At the LAK with a full core hole on r2SCAN geometries level, an O atom (neighbours Ga at 1.77 Å (which has 4 O), Zn at 1.94 Å (4 O), Zn at 1.96 Å (3 O)) in low-density amorphous structure of InGaZnO4 at 4.75 grams per cubic centimetre (melt-quench model no. 7, without defects, 1 eV smearing, energy calibration from the experimental ZnO peak position) (remark: such values missed their lab check; a learned potential made the glass) shows an O K-edge XANES onset energy at σ = 0.25 Mb of 531.60 eV, a center of gravity of the O K-edge absorption from 528 to 548 eV of 538.41 eV, an E_peak (O K-edge XAS, peak 1 of 2) of 533.7 eV and an energy of the 2nd of 2 peaks in the O K-edge XANES of 536.7 eV.